DFT results

P<sub>2</sub>S<sub>7</sub> in #2
functional: r²SCAN+rVV10 and r²SCAN
dimensionless Fröhlich coupling strength for electrons: 0.896
conduction-band polaron binding energy: 38 meV
valence-band Fröhlich constant: 0.995
hole polaron binding energy: 43 meV
polaron mass for holes: 2.4 m₀
mean polar LO phonon energy: 43 meV

InAsS3 in Cmc21
functional: r²SCAN+rVV10 and r²SCAN
dimensionless Fröhlich coupling strength for electrons: 1.31
conduction-band polaron binding energy: 38 meV
electron polaron effective mass: 0.64 m₀
valence-band Fröhlich constant: 1.53
hole polaron binding energy: 44 meV
polaron mass for holes: 1.0 m₀

Ga<sub>4</sub>SnO<sub>8</sub> in #12
functional: DFT-r2SCAN
dimensionless Fröhlich coupling strength for electrons: 1.26
conduction-band polaron binding energy: 93 meV
electron polaron effective mass: 0.35 m₀
valence-band Fröhlich constant: 5.41
hole polaron binding energy: 427 meV
mean polar LO phonon energy: 73 meV

SrCF in #12
functional: DFT-r2SCAN
dimensionless Fröhlich coupling strength for electrons: 4.03
conduction-band polaron binding energy: 193 meV
electron polaron effective mass: 2.9 m₀
valence-band Fröhlich constant: 14.8
mean polar LO phonon energy: 45 meV